Computed values

| formula | symmetry | system | functional | result | experimental value |
|---|---|---|---|---|---|
| SrCdO2 | Pmmn | - | DFT (r2SCAN) | mass per unit volume 6.45 g cm⁻³; energy above the lowest-energy combination of other phases 16 meV per atom; cohesive energy 4.24 eV per atom | - |
| tetragonal W$_{2}$TaN | P4/nmm, #129 | - | DFT (r2SCAN) | mass per unit volume 17.56 g cm⁻³; cohesive energy 7.78 eV per atom; DOS at E$_{F}$ 0.17 per eV per atom | - |
| orthorhombic CdNaSb | Pnma, #62 | - | DFT (r2SCAN) | mass per unit volume 5.29 g cm⁻³; energy above the lowest-energy combination of other phases 7 meV per atom; cohesive energy 2.01 eV per atom | - |
| tetragonal VAcO$_{3}$ | I4/mcm, #140 | - | DFT (r2SCAN) | mass per unit volume 8.65 g cm⁻³; energy above the lowest-energy combination of other phases -160 meV per atom; cohesive energy 6.63 eV per atom | - |
| monoclinic vanadium dioxide (VO$_{2}$) | C2/m, #12 | - | DFT (r2SCAN) | mass per unit volume 4.45 g cm⁻³; energy above the lowest-energy combination of other phases 68 meV per atom; cohesive energy 6.02 eV per atom | VO2 (P21/c): density = 4.65 g/cm³; VO2 (monoclinic, P21/c): cohesive energy = 5.9241 eV per atom (0 K) |
| Sc2FeCu | Fm-3m | - | DFT (r2SCAN) | mass per unit volume 5.29 g cm⁻³; energy above the lowest-energy combination of other phases 153 meV per atom; cohesive energy 4.21 eV per atom; DOS at E$_{F}$ 0.93 per eV per atom | - |
| orthorhombic CoV | Pmma, #51 | no spin | DFT (r2SCAN) | mass per unit volume 7.95 g cm⁻³; cohesive energy 4.70 eV per atom; DOS at E$_{F}$ 1.177 per eV per atom | - |
| ThH2S | Pmmn | - | DFT (r2SCAN) | mass per unit volume 7.71 g cm⁻³; energy above the lowest-energy combination of other phases -61 meV per atom; cohesive energy 4.67 eV per atom | - |
| orthorhombic CdK$_{2}$SiSe$_{4}$ | Pca2$_{1}$, #29 | - | r2SCAN+rVV10 | mass per unit volume 3.86 g cm⁻³; energy above the lowest-energy combination of other phases 28 meV per atom; cohesive energy 3.36 eV per atom | - |
| hexagonal BeCo$_{3}$Ti$_{3}$B$_{2}$ | P$\bar{6}$2m, #189 | - | DFT-PBEsol | mass per unit volume 6.32 g cm⁻³; energy above the lowest-energy combination of other phases 0 meV per atom; DOS at E$_{F}$ 0.37 per eV per atom | - |
| rhombohedral ordered Rb$_{0.75}$Li$_{0.25}$F | R$\bar{3}$c, #167 | - | DFT (r2SCAN) | mass per unit volume 3.63 g cm⁻³; energy above the lowest-energy combination of other phases 30 meV per atom; cohesive energy 3.83 eV per atom | - |
| tetragonal AlBe$_{9}$Co$_{2}$ | P$\bar{4}$m2, #115 | - | DFT (r2SCAN) | mass per unit volume 3.74 g cm⁻³; energy above the lowest-energy combination of other phases 8 meV per atom; cohesive energy 4.17 eV per atom; DOS at E$_{F}$ 0.26 per eV per atom | - |
| SrRhGa4Si2 | P4/mmm | - | DFT (r2SCAN) | mass per unit volume 5.88 g cm⁻³; energy above the lowest-energy combination of other phases 90 meV per atom; cohesive energy 3.92 eV per atom; DOS at E$_{F}$ 0.28 per eV per atom | - |
| rhombohedral ErKO$_{2}$ | R$\bar{3}$m, #166 | - | DFT (r2SCAN) | mass per unit volume 6.37 g cm⁻³; energy above the lowest-energy combination of other phases -158 meV per atom | density = 6.25 g/cm³ (α-NaFeO2 type, X-ray density) |
| triclinic BeZnCuAg$_{3}$Si$_{2}$Se$_{7}$S | P1, #1 | - | DFT (r2SCAN) | mass per unit volume 5.20 g cm⁻³; energy above the lowest-energy combination of other phases 37 meV per atom; cohesive energy 3.47 eV per atom | - |
| monoclinic Ta$_{4}$Cu$_{2}$O$_{11}$ | C2/c, #15 | - | r2SCAN+U | mass per unit volume 8.17 g cm⁻³; energy above the lowest-energy combination of other phases 22 meV per atom | - |
| monoclinic Hf$_{3}$Sb$_{2}$O$_{9}$ | C2, #5 | - | DFT (r2SCAN) | mass per unit volume 8.97 g cm⁻³; energy above the lowest-energy combination of other phases 144 meV per atom; cohesive energy 6.35 eV per atom | - |
| rhombohedral ordered PtTe$_{0.5}$Se$_{0.5}$ | R3m, #160 | - | DFT (r2SCAN) | mass per unit volume 11.28 g cm⁻³; energy above the lowest-energy combination of other phases 55 meV per atom; DOS at E$_{F}$ 0.49 per eV per atom | - |
| tetragonal GaAuCd$_{2}$Te$_{4}$ | I$\bar{4}$, #82 | - | r2SCAN+rVV10 | mass per unit volume 6.49 g cm⁻³; cohesive energy 2.77 eV per atom | - |
| tetragonal La$_{4}$Si$_{2}$O$_{7}$S$_{3}$ | I4$_{1}$/amd, #141 | - | DFT (r2SCAN) | mass per unit volume 5.10 g cm⁻³; energy above the lowest-energy combination of other phases -34 meV per atom; cohesive energy 6.58 eV per atom | density = 5.18 g/cm³ (tetragonal, single crystal, calculated from X-ray cell) |
| rhombohedral Ti$_{3}$CaN$_{4}$ | R$\bar{3}$m, #166 | - | DFT-PBEsol | mass per unit volume 4.88 g cm⁻³; energy above the lowest-energy combination of other phases -3 meV per atom; DOS at E$_{F}$ 0.26 per eV per atom | - |
| rhombohedral Tc$_{2}$Mo$_{2}$C | R$\bar{3}$m, #166 | - | DFT (r2SCAN) | mass per unit volume 10.09 g cm⁻³; cohesive energy 6.23 eV per atom; DOS at E$_{F}$ 0.828 per eV per atom | - |
| orthorhombic ZrCuTlTe$_{3}$ | Cmcm, #63 | - | DFT (r2SCAN) | mass per unit volume 7.12 g cm⁻³; cohesive energy 3.77 eV per atom; DOS at E$_{F}$ 0.032 per eV per atom | - |
| cubic IrSi$_{2}$ | Fm$\bar{3}$m, #225 | - | r2SCAN+rVV10 | mass per unit volume 9.07 g cm⁻³; energy above the lowest-energy combination of other phases 62 meV per atom; cohesive energy 6.27 eV per atom; DOS at E$_{F}$ 0.30 per eV per atom | - |
| rhombohedral ordered Hf$_{0.5}$Ti$_{0.5}$Ta$_{1.5}$Nb$_{1.5}$ | R$\bar{3}$m, #166 | - | DFT (r2SCAN) | mass per unit volume 11.89 g cm⁻³; energy above the lowest-energy combination of other phases 69 meV per atom; cohesive energy 6.69 eV per atom; DOS at E$_{F}$ 1.45 per eV per atom | - |
| orthorhombic Ga$_{2}$NiCu$_{5}$S$_{8}$ | Imm2, #44 | - | DFT (r2SCAN) | mass per unit volume 4.49 g cm⁻³; energy above the lowest-energy combination of other phases 11 meV per atom; cohesive energy 3.87 eV per atom; DOS at E$_{F}$ 0.53 per eV per atom | - |
| CsNiO2 | Pbca | - | r2SCAN+U | mass per unit volume 5.26 g cm⁻³; energy above the lowest-energy combination of other phases 79 meV per atom | - |
| rhombohedral TaLi$_{2}$SbO$_{6}$ | R3, #146 | - | DFT (r2SCAN) | mass per unit volume 6.60 g cm⁻³; cohesive energy 5.46 eV per atom | - |
| rhombohedral Sn$_{3}$LaKSe$_{5}$ | R3m, #160 | - | DFT (r2SCAN) | mass per unit volume 5.13 g cm⁻³; energy above the lowest-energy combination of other phases 48 meV per atom; cohesive energy 3.78 eV per atom | - |
| tetragonal Sn$_{2}$Ru$_{2}$La | P4/nmm, #129 | - | DFT (r2SCAN) | mass per unit volume 8.71 g cm⁻³; energy above the lowest-energy combination of other phases 84 meV per atom; cohesive energy 4.97 eV per atom; DOS at E$_{F}$ 0.70 per eV per atom | - |
| tetragonal Co$_{2}$CaB$_{2}$ | I4/mmm, #139 | - | DFT (r2SCAN) | mass per unit volume 4.83 g cm⁻³; cohesive energy 5.11 eV per atom; DOS at E$_{F}$ 0.158 per eV per atom | - |
| RbPt2Cd3 | P6/mmm | - | DFT (r2SCAN) | mass per unit volume 9.10 g cm⁻³; energy above the lowest-energy combination of other phases 60 meV per atom; cohesive energy 2.84 eV per atom; DOS at E$_{F}$ 0.26 per eV per atom | - |